formula	symmetry	system	functional	result
AlSnO3	P-31m	cadmium-on-aluminum substitution, site fraction 1/6	HSE06	calculated widest band gap in the vicinity of the Fermi level 2.608 eV; calculated HOMO-LUMO gap 0.000 eV; total spin moment ms of the cell 1 μ_B; maximum site-projected spin moment 0.116 μ_B
Cd2HgS3	P63mc	neutral sulfur on the mercury site, supercell size: 36 atoms	HSE06	calculated widest band gap in the vicinity of the Fermi level 1.409 eV; calculated HOMO-LUMO gap 1.409 eV